First-principles data

## AlN, Zn_Al center, charge 0, spin 1/2, about C3v symmetry, nucleus: Al with 4 N at 1.87 to 1.90 Å, 1.9 Å from the atom with the most spin, mean of 3 alike
HSE results
remark: the isotropic part lacks core polarization
smallest-magnitude principal value of the ²⁷Al hyperfine tensor: -21.8 MHz
intermediate-magnitude principal component of A(²⁷Al): -24.5 MHz
largest-magnitude principal component of A(²⁷Al): -25.1 MHz

## corundum (Al2O3), (C_O–Cu_i) defect complex, charge +1, spin 1, about C1 symmetry, nucleus: Al with 5 O at 1.84 to 2.10 Å and 1 C at 1.97 Å, 1.97 Å from the atom with the most spin
HSE results
remark: the isotropic part lacks core polarization
smallest-magnitude principal value of the ²⁷Al hyperfine tensor: 10.8 MHz
intermediate-magnitude principal component of A(²⁷Al): 11.8 MHz
largest-magnitude principal component of A(²⁷Al): 21.6 MHz